[PET-OMat-S (machine-learned potential)] ZrNi2Hg3 (P6/mmm): formation energy from the elements = 0.26 eV atom⁻¹
[r²SCAN+SOC] Hf5Zn (P4/mmm): density of states within about 0.4 eV of the Fermi energy = 1.004 states/eV per atom